1. NH₂/NH-terminated β-Si₃N₄(0001) (6.0 and 6.0 nm⁻², respectively), reaction N-H* + Al(iBu)3 → N-Al(iBu)2* + isobutane (first ligand exchange), cell area 1.50 nm²: rev-vdW-DF2//r2SCAN+rVV10 (remark: not checked against measurements) binding energy of the reactant to the surface (negative if bound) -1.59 eV, reaction energy from separated reactants to separated products -1.45 eV, E_rxn at the preferred site among those considered (non-interacting reactants to non-interacting products) -1.70 eV, pre-desorption reaction energy E_rxn (vs. separated reactants) -1.74 eV, energy cost of releasing the product molecule from the surface into the gas phase 0.29 eV